crystal & system & theory & result \\
\hline
the transition state of the gas-phase abstraction Al(CH3CH(CH3)O)(CH3)2 + CF3 → Al(CH3CH(CH2)O)(CH3)2 + CHF3 & doublet path & ωB97X-D3(BJ) & magnitude of the imaginary frequency 1716 cm-1; total Hirshfeld charge on the first reactant's atoms -0.05 e; net spin population on the first reactant's atoms 0.52 \\
gas-phase TS for protolytic formation of Hf(CH$_3$O)$_3$Cl from Hf(CH$_3$O)$_2$Cl$_2$ and CH$_3$OH with release of HCl & singlet PES & ωB97X-D3(BJ) & magnitude of the imaginary frequency 37 cm-1; total Hirshfeld charge on the first reactant's atoms 0.04 e \\